Computed values

With HSE06, we obtain for calcium tellurate (CaTeO4) [#60] a calculated smallest direct gap of 4.35 eV.
With HSE06, we obtain for Fe13Ti7O30 [P1] a calculated smallest direct gap of 0.73 eV.